Calculated properties

Crystal, System, Functional, Remark, "Energy of the transition state less that on the clean surface, both relative to the gas [eV]"
surface reaction Rh(CH₂CHCH₂)₃(ads) + O(ads) → Rh(CH₂CHCH₂)₂(CH₂CHCH)(ads) + OH(ads) on Rh(111) bearing 10.2 preadsorbed O per nm², 1.57 nm² cell, r²SCAN+rVV10//rev-vdW-DF2, the same calculation in rev-vdW-DF2 missed its lab check on clean surfaces' barriers; the slab's lower magnetic state isn't used; the clean surface's cell may differ in width; it binds differently on the clean surface, 1.56
the reaction Ru(tmm)(CO)3* → Ru(CO)3* + tmm* on Ru(0001) precovered with 7.5 NH per nm², "1.59 nm² cell, tmm: trimethylenemethane", rev-vdW-DF2, "this method missed its lab check on clean surfaces' barriers; the barrier may be too high, as the path starts above the reactants' lowest state; DFT didn't follow the whole path; the clean surface's value is doubtful; it binds differently on the clean surface", 2.01
dissociation of adsorbed H₂ into 2 H adatoms on Ir(111) with CO preadsorbed at 5.8 nm⁻², 1.03 nm² cell, r²SCAN+rVV10//rev-vdW-DF2, the same calculation in rev-vdW-DF2 missed its lab check on clean surfaces' barriers; the saddle is mainly another motion than the bond's breaking; the clean surface's value is doubtful, 0.02
surface reaction MoO₂F₂(ads) + H(ads) → MoO₂F(ads) + HF(ads) on Mo(110) bearing 10.7 preadsorbed H per nm², 1.12 nm² cell, optB88-vdW//rev-vdW-DF2, "the same calculation in rev-vdW-DF2 missed its lab check on clean surfaces' barriers; the barrier may be too high, as the path starts above the reactants' lowest state; only an estimate, as no saddle converged; the clean surface's value is doubtful", 0.60